We ran DFT-PBEsol on SnC [R-3m] and found that its average DOS within approximately ±0.2 eV of the Fermi level is 0.145 states/eV per atom.